DFT results

1. Mn₂Ni₂PdCu (P4/mmm): PET-OMat-S (machine-learned potential) E_rel (reference: I4/mmm ordering, 67% unlike pairs) -16.79 meV/atom